Ru(101̄1) GB with C_i at site 1 and C_i at site 2 by DFT (r2SCAN) => energy of segregation per defect -0.5 eV, grain boundary expansion 0.993 Å
O on W/Mo/W(110) (ε = +1%) by RPA (VASP, free layers: 2, layers: 4) => energy of adsorption of additional oxygen from 1/2 up to 1 monolayer coverage -3.70 eV
B at void site 2 (no neighbors) in the film of an a-Ti₀.₅₀(Si,Ge)0.50/Si₀.₅Ge₀.₅ contact (sample 12) by r2SCAN (our DFT code, unrelaxed) => segregation energy E_seg from the bulk 1.93 eV, electron injection barrier shift -0.201 eV
Cu Σ9(114) GB + O (interstitial, site 1) by DFT (r2SCAN) => energy of segregation per defect -0.72 eV, grain boundary energy 0.31 J/m^2, grain boundary expansion 0.486 Å, GB resistance-area product (RA) 0.419 fΩ m²
O-Si⁴⁺-O pathway for silicon migration around site 110 in glassy SiO₂ (model B, θ(Si-O-Si) = 144° and 135°) by HSE06 (CP2K, on relaxed structures, arrangements: 3, test path: True) => E_mig 0.1 eV
B hopping along Si⁰-Si²⁺-O at a Si(110)/SiO2 interface, model E (entry 21: Si-Si 2.37 Å, Si-O-Si 134°) at +0.1% strain with charge +1 by r2SCAN (CP2K, on a learned potential's structure) => energy of formation relative to the atom in the silicon crystal and an identically charged host 1.43 eV
(112̄3) GB in Ru containing C and S interstitials (sites 1 and 2, respectively), a vacancy at the open site and C substituting for Ru at the compressed site by r2SCAN (CP2K, on a learned potential's structure, mesh ang: 28, transmission mesh ang: 130) => GB resistance-area product (RA) 0.843 fΩ m²
second configuration of the Σ9(114) grain boundary in tungsten with chlorine substituted at the large-volume site by r2SCAN (our DFT code, on a learned potential's structure, grain ang: 15, mesh ang: 32, relaxed ang: 10) => energy of segregation per defect -2.36 eV